Computed values

Q: What does a fit to the RPA's screening (on r2SCAN's bands) give for cadmium(II) telluride in I-43d?
A: The range-separation parameter μ is 1.14 Å⁻¹.

Q: What does a fit to the RPA's screening (on r2SCAN's bands) give for lutetium dioxycarbonate in Cmcm?
A: The range-separation parameter μ is 1.48 Å⁻¹.

Task: estimate the a fit to the RPA's screening (on r2SCAN's bands) result for W3TeF16 in P1.
Answer: range-separation parameter μ 1.29 Å⁻¹

Task: estimate the a fit to the RPA's screening (on r2SCAN's bands) result for BiAlO3 in Pmc21.
Answer: range-separation parameter μ 1.39 Å⁻¹

Q: What does a fit to the RPA's screening (on r2SCAN's bands) give for Mg2SeS in P-4m2?
A: The range-separation parameter μ is 1.16 Å⁻¹.

Q: What does a fit to the RPA's screening (on r2SCAN's bands) give for CaTh4(AsO4)6 in P1?
A: The range-separation parameter μ is 1.33 Å⁻¹.

Task: estimate the a fit to the RPA's screening (on r2SCAN's bands) result for Ca2CdAs2 in Cmc21.
Answer: range-separation parameter μ 1.20 Å⁻¹

Task: estimate the a fit to the RPA's screening (on r2SCAN's bands) result for Sr6YAl(BO3)6 in R-3.
Answer: range-separation parameter μ 1.44 Å⁻¹

Task: estimate the a fit to the RPA's screening (on r2SCAN's bands) result for Cs3Bi7O9Te3 in P63cm.
Answer: range-separation parameter μ 1.09 Å⁻¹

Q: What does a fit to the RPA's screening (on r2SCAN's bands) give for Ag2IF in Cmce?
A: The range-separation parameter μ is 1.31 Å⁻¹.

Task: estimate the a fit to the RPA's screening (on r2SCAN's bands) result for HgCdSi2As4 in I-4.
Answer: range-separation parameter μ 1.20 Å⁻¹

Task: estimate the a fit to the RPA's screening (on r2SCAN's bands) result for Rb2MgZn2Si2H10 in C2/c.
Answer: range-separation parameter μ 1.14 Å⁻¹

Q: What does a fit to the RPA's screening (on r2SCAN's bands) give for phosphorus(III) oxide in P21?
A: The range-separation parameter μ is 1.30 Å⁻¹.

Task: estimate the a fit to the RPA's screening (on r2SCAN's bands) result for Mg2CdTe3 in Cc.
Answer: range-separation parameter μ 1.10 Å⁻¹

Task: estimate the a fit to the RPA's screening (on r2SCAN's bands) result for NaLiBe3O4 in P-1.
Answer: range-separation parameter μ 1.45 Å⁻¹

Q: What does a fit to the RPA's screening (on r2SCAN's bands) give for Ca2MgTe3 in C2/m?
A: The range-separation parameter μ is 1.18 Å⁻¹.

Q: What does a fit to the RPA's screening (on r2SCAN's bands) give for K4Li2Ba3Mg3H18 in P-3m1?
A: The range-separation parameter μ is 1.18 Å⁻¹.

Q: What does a fit to the RPA's screening (on r2SCAN's bands) give for Ba3HfO5 in P4/mmm?
A: The range-separation parameter μ is 1.36 Å⁻¹.

Task: estimate the a fit to the RPA's screening (on r2SCAN's bands) result for Al2Si2Se7 in C2.
Answer: range-separation parameter μ 1.19 Å⁻¹

Q: What does a fit to the RPA's screening (on r2SCAN's bands) give for divanadium pentoxide in C2/m?
A: The range-separation parameter μ is 1.27 Å⁻¹.

Task: estimate the a fit to the RPA's screening (on r2SCAN's bands) result for Li3Ta8Os3Ir5Sn5Ge3 in Pmm2.
Answer: range-separation parameter μ 1.41 Å⁻¹

Task: estimate the a fit to the RPA's screening (on r2SCAN's bands) result for Mg18Ti6O23 in Pmmm.
Answer: range-separation parameter μ 1.40 Å⁻¹

Task: estimate the a fit to the RPA's screening (on r2SCAN's bands) result for PtGeSe in P213.
Answer: range-separation parameter μ 1.34 Å⁻¹

Task: estimate the a fit to the RPA's screening (on r2SCAN's bands) result for Li4Sr4Ga3AlN8 in P1.
Answer: range-separation parameter μ 1.33 Å⁻¹

Task: estimate the a fit to the RPA's screening (on r2SCAN's bands) result for MgZn2Te3 in I-4m2.
Answer: range-separation parameter μ 1.14 Å⁻¹

Q: What does a fit to the RPA's screening (on r2SCAN's bands) give for MgP2 in P41212?
A: The range-separation parameter μ is 1.16 Å⁻¹.

Q: What does a fit to the RPA's screening (on r2SCAN's bands) give for SiTeS in P21/c?
A: The range-separation parameter μ is 1.17 Å⁻¹.

Task: estimate the a fit to the RPA's screening (on r2SCAN's bands) result for Rb12Zn17GeS24 in C2.
Answer: range-separation parameter μ 1.23 Å⁻¹

Q: What does a fit to the RPA's screening (on r2SCAN's bands) give for Sr9Bi4O3 in I4mm?
A: The range-separation parameter μ is 1.15 Å⁻¹.

Task: estimate the a fit to the RPA's screening (on r2SCAN's bands) result for CaSi2B2O8 in P-1.
Answer: range-separation parameter μ 1.55 Å⁻¹

Task: estimate the a fit to the RPA's screening (on r2SCAN's bands) result for Ca3Cd2As2Se2 in Pnnm.
Answer: range-separation parameter μ 1.20 Å⁻¹

Q: What does a fit to the RPA's screening (on r2SCAN's bands) give for RbZnAlF6 in Pnma?
A: The range-separation parameter μ is 1.46 Å⁻¹.